GaB2N2P [I-4m2, #119]; PET-OMat-S (machine-learned potential); elastic constant C44 173.2 GPa; Poisson's ratio (Hill average) 0.188; Vickers hardness (empirical estimate) 22.88 GPa; longitudinal speed of sound in a polycrystal 9.606 km/s; transverse speed of sound in a polycrystal 5.956 km/s; elastic Debye temperature 915.5 K
Pb3SnS2Se2 [R-3m]; MACE-MPA-0 (machine-learned potential); elastic constant C44 33.80 GPa; Poisson's ratio (Hill average) 0.294; longitudinal speed of sound in a polycrystal 3.285 km/s; transverse speed of sound in a polycrystal 1.773 km/s; elastic Debye temperature 193.8 K